silicon (001) (clean, 2x1 reconstruction), band of the symmetric Si-Cl stretch of Cl bonded to Si (one mode per cell) at the reacting site after the step SiH2Cl2(g) → SiHCl2* + H* (at the two atoms of one dimer (bare Si and bare Ge)), cell area 2.4 nm² by r2SCAN+rVV10 (remark: the product may have lower forms) → mean bond distance of the stretching bonds 2.050 Å, Cartesian IFC between the bonded atoms in the bond direction 14.9 eV/Å², participation of the named motion in the band 73 %
InGaZnO4 in a low-density amorphous state at 5.24 g/cm³, Zn atom (bonded to 4 O; 3.75 Å from the defect) at an O vacancy holding one H (charge -1; as H on metal; the missing O was bonded to 2 In and 1 Ga; nearest metals Ga at 1.8 Å, In at 2.2 Å, In at 2.5 Å, Ga at 3.2 Å and In at 3.5 Å) by HSE06 on r2SCAN geometries (remark: such values missed their lab check; a learned potential made the glass; metals trap two of the electrons, and in HSE06 such forms are almost never as stable as charge +1; includes a lasting rearrangement of the glass) → ⁶⁷Zn NMR quadrupolar coupling parameter C_Q 26.5 MHz
free-standing HfO2 slab (parent phase: polar orthorhombic Pca21, orientation: (011), cation layers: 8), polar axis along c, under +1.5% biaxial strain, clean surfaces by HSE06 on r2SCAN+rVV10 geometries (remark: this method missed its lab check; it may have no barrier to the lower form; only metastable; the k-mesh can miss a band edge) → bulk-referenced IP on the positive side of the polarization 6.06 eV, bulk-based ionization potential (IP) of the negative polar face 7.89 eV
hydroxylated m-ZrO2(-111) with 4.5 bridging OH/nm², reaction O-H* + Zr(NMe2)4 → O-Zr(NMe2)3* + HNMe2 (Zr(NMe2)4 = tetrakis(dimethylamido)zirconium) at a full inhibitor layer of (dimethylamino)trimethylsilane (bound by SiMe3(NMe2) + H* → SiC3H9* + C2H7N; 3.0 per nm²), less one molecule per cell,, 1.33 nm² surface unit cell, gas-phase pressure of 10 Pa by transition-state theory on ωB97M-V//r2SCAN+rVV10 (remark: not checked against measurements; with estimated vibrations) → −kB d ln k_des/d(1/T) of the gaseous product at 250 °C 0.74 eV, log10 of the first-order rate constant for desorption of the gaseous product in s⁻¹ at 250 °C 11.7
β-silicon nitride in P6_3/m, C on the Si site (C_Si), ground-state structure at each charge state q by DD-r2SCAN (remark: not checked against measurements) → relaxation volume in charge state +1 with the Fermi level at the valence band maximum -4.7 Å³, V_rel (q = +1, EF = CBM) -2.4 Å³
water attack facilitated by H3PO4(aq) on the SiN_x model cluster Si(NH2)3-NHSi(OH)3 with rupture of the Si–N bond, plus 3 explicit H2O, etchant conc. 1 M, proceeding associatively by PBE0-D3(BJ)/SMD//B3LYP-D4 (remark: this method missed its lab check) → relative Gibbs energy of adduct IM7 at 25 °C (separated reactants = 0) -75.2 kJ mol⁻¹, Gibbs energy of the eighth transition state relative to the separated reactants (H transfer, 25 °C) -59.1 kJ/mol, Gibbs energy of the eighth intermediate relative to the separated reactants (adduct, 25 °C) -57.3 kJ/mol, Gibbs energy of the ninth transition state relative to the separated reactants (H transfer, 25 °C) -46.3 kJ/mol, Gibbs energy of the ninth intermediate relative to the separated reactants (adduct, 25 °C) -47.8 kJ/mol, Gibbs energy of the tenth transition state relative to the separated reactants (Si-N breaks, 25 °C) -27.0 kJ/mol
bare Cu(111), dicarbonyl(methylcyclopentadienyl)(nitrosyl)molybdenum adsorbed, 0.88 nm² cell by transition-state theory on optB88-vdW//r2SCAN+rVV10 (remark: not checked against measurements) → Arrhenius activation energy of molecular desorption at 250 °C 0.75 eV, log10(k_des/s⁻¹) for molecular desorption at 150 °C 9.4, log10(k_des/s⁻¹) for molecular desorption at 250 °C 11.1, log10(k_des/s⁻¹) for molecular desorption at 350 °C 12.3, log10(k_des/s⁻¹) for molecular desorption at 450 °C 13.1
TiBr3 adsorbed on the Si-terminated TiSi(210) surface (b < c < a) by rev-vdW-DF2 (remark: this method missed its lab check) → adsorption energy E_ads (negative = bound) -3.37 eV, formation energy relative to Ti(s), HBr(g) and H2(g) -6.09 eV